Computed values

crystal & space group & case & method & remark & result \\
\hline
Sr$_{5}$CaZn$_{6}$ & Cmmm, no. 65 & (010) surface plane, 8.0 Å thick layer & HSE06 hybrid DFT & - & density of states within about 0.2 eV of the Fermi level 0.751 states/eV per atom \\
La$_{2}$Cr$_{2}$CSi$_{2}$ & I4/mmm, no. 139 & (100) surface plane, 7.9 Å thick layer & HSE06 hybrid DFT & - & density of states within about 0.2 eV of the Fermi level 0.390 states/eV per atom; spin polarisation near the Fermi level -31.69 %; largest spin moment on one atom 2.569 μB \\
PdAuIn$_{2}$ & P$\bar{3}$m1, no. 164 & (10$\bar{1}$0) surface plane, 3.6 Å thick layer & BLYP & doubtful & density of states within about 0.2 eV of the Fermi level 0.542 states/eV per atom \\
Hf$_{8}$Si & I4/mmm, no. 139 & (100) surface plane, 18.6 Å thick layer & HSE06 hybrid DFT & - & density of states within about 0.2 eV of the Fermi level 0.693 states/eV per atom \\
Nb$_{5}$Ru & P4/mmm, no. 123 & (110) surface plane, 6.8 Å thick layer & HISS & - & density of states within about 0.2 eV of the Fermi level 0.898 states/eV per atom \\
Mn$_{4}$Al$_{3}$ & - & (001) thin film, roughly 10 Å in thickness, a {100} face of the cubic parent, outermost aluminum substituted with cadmium & TASK & - & density of states within about 0.2 eV of the Fermi level 0.362 states/eV per atom; spin polarisation near the Fermi level -3.53 %; largest spin moment on one atom 3.475 μB \\
Ni$_{2}$AgAl$_{3}$ & P3m1, no. 156 & (11$\bar{2}$0) surface plane, 4.2 Å thick layer & DFT-LDA & doubtful & density of states within about 0.2 eV of the Fermi level 0.868 states/eV per atom \\
YPd$_{2}$Si$_{2}$ & - & (100) thin film, approximately 8 Å thick & v2-sregTM & doubtful & density of states within about 0.2 eV of the Fermi level 0.578 states/eV per atom \\